DFT results

Calculations on trigonal Ag2Ga2S3Te [P3m1, #156] (using the In2Ga2S3Te cell parameters) with HLE17 yield a near-Fermi-level density of states (DOS, window half-width ≈ 0.2 eV) of 0.516 states/eV per atom.